First-principles data

According to DFT (PBEsol), the (100) Gd2CuO4 surface [I4/mmm] (5.8 Å film) has a magnetic moment per atom of 2.0 Bohr magnetons per atom.